Simulation summary

rev-vdW-DF2 gives the reaction cyclo[C(CHC)CHCHCHCH]* → CHCHCHC(CH)CHC* on Ru(0001) precovered with 2.0 CN per nm² (1.02 nm² surface supercell) a C-C distance in the transition state (breaking bond) of 2.01 Å, a magnitude of the transition state's imaginary frequency (rigid slab) of 423 cm-1, a net Bader charge on the adsorbate in the transition state of -0.99 e and a zero-point correction to the forward barrier of -0.08 eV.

rev-vdW-DF2 predicts that splitting of CH3C(CH2)(CH3)N* into co-products CH3C(CH3)N* and CH2* on the (110) face of molybdenum has a C-C distance in the transition state (breaking bond) of 2.11 Å, a magnitude of the transition state's imaginary frequency (rigid slab) of 364 cm-1, a net Bader charge on the adsorbate in the transition state of -1.41 e and a zero-point correction to the forward barrier of -0.09 eV.

rev-vdW-DF2 predicts that the reaction CCCCC* → CCCC* + C* on Co/Si-terminated CoSi(100) (remark: the saddle has no imaginary mode on a rigid slab; the barrier may be too low, as DFT didn't follow the whole path) has a C-C distance in the transition state (breaking bond) of 2.45 Å, a net Bader charge on the adsorbate in the transition state of -4.07 e and a zero-point correction to the forward barrier of -0.06 eV.

rev-vdW-DF2 gives the reaction chain-C6* → 2 CCC* on Ni/Si-terminated NiSi(111) (chain-C6: a chain of bare carbon atoms) (remark: the surface itself rearranges; the barrier may be too low, as DFT didn't follow the whole path) a C-C distance in the transition state (breaking bond) of 2.43 Å, a magnitude of the transition state's imaginary frequency (rigid slab) of 206 cm-1, a net Bader charge on the adsorbate in the transition state of -4.99 e and a zero-point correction to the forward barrier of -0.08 eV.

rev-vdW-DF2 gives the dissociation of adsorbed CCCCC to adsorbed CCCC and C on the Si termination of IrSi(011) (cell with b < a < c) a C-C distance in the transition state (breaking bond) of 2.15 Å, a magnitude of the transition state's imaginary frequency (rigid slab) of 330 cm-1, a net Bader charge on the adsorbate in the transition state of -1.79 e and a zero-point correction to the forward barrier of -0.07 eV.

rev-vdW-DF2 predicts that loss of a C atom from CHC* to the Al-terminated Al3Ta(110) surface, leaving CH* + C* (remark: the saddle has no imaginary mode on a rigid slab) has a C-C distance in the transition state (breaking bond) of 2.27 Å, a net Bader charge on the adsorbate in the transition state of -3.46 e and a zero-point correction to the forward barrier of -0.05 eV.

rev-vdW-DF2 predicts that the fragmentation of surface-bound CHCHCC into surface-bound CHCHC and a carbon adatom on the (001) face of beta-Mo2N terminated by molybdenum and nitrogen (remark: a much lower path may exist) has a C-C distance in the transition state (breaking bond) of 1.86 Å, a magnitude of the transition state's imaginary frequency (rigid slab) of 160 cm-1, a net Bader charge on the adsorbate in the transition state of -1.66 e and a zero-point correction to the forward barrier of -0.03 eV.

rev-vdW-DF2 predicts that cyclo[CCCHCHCH]* → CCHCHCHC* on the Si-terminated (111) slab of NiSi2 has a C-C distance in the transition state (breaking bond) of 2.40 Å, a magnitude of the transition state's imaginary frequency (rigid slab) of 196 cm-1, a net Bader charge on the adsorbate in the transition state of -1.68 e and a zero-point correction to the forward barrier of -0.09 eV.

rev-vdW-DF2 gives the reaction CCCC* → CCC* + C* on Rh(111) a C-C distance in the transition state (breaking bond) of 2.04 Å, a magnitude of the transition state's imaginary frequency (rigid slab) of 381 cm-1, a net Bader charge on the adsorbate in the transition state of -0.98 e and a zero-point correction to the forward barrier of -0.04 eV.

rev-vdW-DF2 gives cyclo[CCCCHCH]* → CCHCHCC* on the Al-terminated (100) slab of RuAl a C-C distance in the transition state (breaking bond) of 2.24 Å, a magnitude of the transition state's imaginary frequency (rigid slab) of 251 cm-1, a net Bader charge on the adsorbate in the transition state of -3.04 e and a zero-point correction to the forward barrier of -0.10 eV.

rev-vdW-DF2 predicts that the reaction C2H4* → 2 CH2* on Si-terminated C54-TiSi2(111) has a C-C distance in the transition state (breaking bond) of 2.27 Å, a magnitude of the transition state's imaginary frequency (rigid slab) of 156 cm-1, a net Bader charge on the adsorbate in the transition state of -1.72 e and a zero-point correction to the forward barrier of -0.08 eV.

rev-vdW-DF2 gives the reaction C2H5* → CH3* + CH2* on Si-terminated TaSi2(10-12) a C-C distance in the transition state (breaking bond) of 2.10 Å, a magnitude of the transition state's imaginary frequency (rigid slab) of 539 cm-1, a net Bader charge on the adsorbate in the transition state of -0.78 e and a zero-point correction to the forward barrier of -0.08 eV.

rev-vdW-DF2 gives the reaction (Cp)* → CHCHCHCHCH* on Si-terminated CoSi2(111) a C-C distance in the transition state (breaking bond) of 2.15 Å, a magnitude of the transition state's imaginary frequency (rigid slab) of 266 cm-1, a net Bader charge on the adsorbate in the transition state of -1.46 e and a zero-point correction to the forward barrier of -0.09 eV.

rev-vdW-DF2 gives splitting of CF3C(O)O* into co-products CF3* and CO2* on the (211) face of iridium a C-C distance in the transition state (breaking bond) of 1.95 Å, a magnitude of the transition state's imaginary frequency (rigid slab) of 310 cm-1, a net Bader charge on the adsorbate in the transition state of -0.71 e and a zero-point correction to the forward barrier of -0.11 eV.

rev-vdW-DF2 predicts that the reaction CHC* → CH* + C* on Si-terminated ZrSi2(021) (axes c < a < b) has a C-C distance in the transition state (breaking bond) of 2.25 Å, a magnitude of the transition state's imaginary frequency (rigid slab) of 249 cm-1, a net Bader charge on the adsorbate in the transition state of -3.11 e and a zero-point correction to the forward barrier of -0.08 eV.

rev-vdW-DF2 predicts that CHCC(ads) → CHC(ads) + C(ads) on mixed-terminated (Al/Sc) Al3Sc(111) (remark: a much lower path may exist) has a C-C distance in the transition state (breaking bond) of 1.88 Å, a magnitude of the transition state's imaginary frequency (rigid slab) of 223 cm-1, a net Bader charge on the adsorbate in the transition state of -4.93 e and a zero-point correction to the forward barrier of -0.09 eV.